First-principles data

crystal  space group  system  theory  remark  result
L12 TiPd3  Pm-3m, cubic  zinc-for-palladium substitution, 1 in 24  DFT-PBEsol  -  mean density of states in a window of roughly ±0.4 eV centred on EF 1.101 states/eV per atom
TiNb2WAl12  Cmm2, orthorhombic  neutral vacancy on the niobium sublattice (site 1 of 2), 48-atom cell  DFT (LDA)  -  mean density of states in a window of roughly ±0.4 eV centred on EF 0.271 states/eV per atom
TiNbCo4Ag2  P-4m2  Ta substituting for Nb, 1 in 4  DFT-PBEsol  -  mean density of states in a window of roughly ±0.4 eV centred on EF 0.731 states/eV per atom; spin polarisation of the electronic states near the Fermi level -31.06 %; total magnetization of the cell 2.751 Bohr magnetons; maximum spin magnetic moment on a single atom 0.348 Bohr magnetons
YPt3Ga3  R-3, rhombohedral  gadolinium-for-yttrium substitution, 1 in 4  DFT-r2SCAN  -  mean density of states in a window of roughly ±0.4 eV centred on EF 0.239 states/eV per atom; spin polarisation of the electronic states near the Fermi level 1.01 %; total magnetization of the cell 7.111 Bohr magnetons; maximum spin magnetic moment on a single atom 7.067 Bohr magnetons
Ag2Sn3GeTe6  P-1  neutral O interstitial, 36-atom cell  DFT-PBEsol  -  mean density of states in a window of roughly ±0.4 eV centred on EF 0.342 states/eV per atom
AgS2  Fmmm, orthorhombic  -  r2SCAN+D3(BJ)  -  mean density of states in a window of roughly ±0.4 eV centred on EF 0.152 states/eV per atom
CuZnBi  F-43m  Te substituting for Bi, 25% Te  DFT-PBEsol  doubtful  mean density of states in a window of roughly ±0.4 eV centred on EF 0.293 states/eV per atom
Cu4Zn3  R-3, rhombohedral  aluminum-for-zinc substitution, 1 in 12  DFT-HSE06  -  mean density of states in a window of roughly ±0.4 eV centred on EF 0.219 states/eV per atom
Pt12HfIn7  P3m1, trigonal  far pair  optB88-vdW  -  mean density of states in a window of roughly ±0.4 eV centred on EF 0.263 states/eV per atom
Mg2Cu5Ga4  Fmmm, orthorhombic  -  SOGGA  -  mean density of states in a window of roughly ±0.4 eV centred on EF 0.273 states/eV per atom
Zr5Ge4  P63/mcm  Nb substituting for Zr (8-fold site), 1 in 20  HISS  -  mean density of states in a window of roughly ±0.4 eV centred on EF 0.333 states/eV per atom
In2Ga5GeP2Sb6  Cm, monoclinic  middle pair  DFT-HSE06  -  mean density of states in a window of roughly ±0.4 eV centred on EF 0.035 states/eV per atom
Ti5B6  Cmmm  Mo substituting for Ti (site 3 of 3), 1 in 20  DFT-HSE06  doubtful: the average over energy may be far from the value at the Fermi level itself, and can even change the other way  mean density of states in a window of roughly ±0.4 eV centred on EF 0.288 states/eV per atom
La4GeAs2  I-42d, tetragonal  aluminum-for-arsenic substitution, 1 in 8  DFT (LDA)  -  mean density of states in a window of roughly ±0.4 eV centred on EF 0.772 states/eV per atom
Ti2FeCoSb2  P-4m2, tetragonal  -  DFT-r2SCAN  -  mean density of states in a window of roughly ±0.4 eV centred on EF 0.361 states/eV per atom; spin polarisation of the electronic states near the Fermi level -72.35 %; maximum spin magnetic moment on a single atom 1.820 Bohr magnetons
CoPt4Ni3Si8  Pm, monoclinic  gold-for-platinum substitution (site 1 of 4), 1 in 8  DFT-HSE06  -  mean density of states in a window of roughly ±0.4 eV centred on EF 0.188 states/eV per atom